Calculated properties

DFT (PBE) predicts that In2GaAlSb4 (space group R3m) (-1.5% uniaxial strain along [11-20], other dimensions held) has a mean distance to the nearest neighbour of 2.728 Å, a shortest distance from Sb to its first shell of neighbours of 2.685 Å and a longest distance from Sb to its first shell of neighbours of 2.862 Å.